Calculated properties

* ordered In0.5Ga0.5 [Pm-3m, no. 221], neutral antisite In on the Ga sublattice (InGa), gallium-rich, 32 atoms/cell: PET-OMAD-S (machine-learned potential) formation enthalpy -0.11 eV
* TiNbAl6 intermetallic [C2/m, no. 12], neutral Al-site vacancy (VAl) (next to 8 Al, 2 Nb and 2 Ti), 24-atom simulation cell, with respect to the elemental phases: MACE-MPA-0 (machine-learned potential) formation enthalpy 2.15 eV
* hexagonal pentatantalum trisilicide [P63/mcm, no. 193], neutral Si-site vacancy (VSi), tantalum-rich, 32 atoms/cell: DFT (r2SCAN) formation enthalpy 2.10 eV
* M'-type yttrium tantalate, neutral O-site vacancy (VO) (3-fold site), 24-atom simulation cell, with respect to the elemental phases: SevenNet-l3i5 (machine-learned potential) formation enthalpy 6.88 eV
* LuTlSe2 (lutetium thallium selenide) [R-3m, no. 166], neutral O interstitial defect (O(i)), 28-atom simulation cell, with respect to the elemental phases: MACE-MPA-0 (machine-learned potential) formation enthalpy -1.47 eV
* Zr2Ge2SeS [P4mm, no. 99], neutral Se-site vacancy (VSe), 24-atom simulation cell, with respect to the elemental phases: PET-MAD-S 1.6 (machine-learned potential) formation enthalpy 3.31 eV
* ScIn3O6 (scandium indium oxide) [R3, no. 146], neutral interstitial In (In(i)), 30-atom simulation cell, with respect to the elemental phases: SevenNet-0 (machine-learned potential) formation enthalpy 3.75 eV
* TaNb2N3 [P-62m], neutral Nb-on-Ta antisite, 36-atom cell, from the pure elements: PET-OMat-S (machine-learned potential) formation enthalpy 0.12 eV
* InAlO3 [R32], neutral In vacancy, 40-atom cell, from the pure elements: SevenNet-0+D3(BJ) (machine-learned potential) formation enthalpy 7.07 eV
* Ge3Si3N8 [R3], neutral Si interstitial, 28-atom cell, from the pure elements: DFT (PBE) formation enthalpy 6.65 eV
* Hf2ZrNb2S10 [P1], neutral S vacancy (site 4 of 10), 30-atom cell, from the pure elements: r²SCAN+D3(BJ) formation enthalpy 2.87 eV
* Zr2TaC (zirconium tantalum carbide) [P63/mmc, no. 194], neutral Zr-site vacancy (VZr), 32-atom simulation cell, with respect to the elemental phases: DFT (PBEsol) formation enthalpy 4.76 eV
* ordered InP0.375As0.625 [Pm, no. 6], neutral As-site vacancy (VAs) (site 2 of 5), 32-atom simulation cell, with respect to the elemental phases: DFT (LDA) (remark: doubtful: it includes the strain energy of another functional's geometry) formation enthalpy 2.55 eV
* yttrium nickel borocarbide (YNi2B2C) [I4/mmm, no. 139], neutral B-site vacancy (VB), 30-atom simulation cell, with respect to the elemental phases: DFT (PBEsol) formation enthalpy 2.27 eV
* yttrium orthoaluminate (YAlO3) [R32, no. 155], neutral interstitial Y (Y(i)), 40-atom simulation cell, with respect to the elemental phases: DFT (PBE) formation enthalpy 3.16 eV
* NiAs-type SnCu [P63/mmc], neutral Sn vacancy, 32-atom cell, Cu-rich: DFT (r2SCAN) (remark: doubtful) formation enthalpy 1.60 eV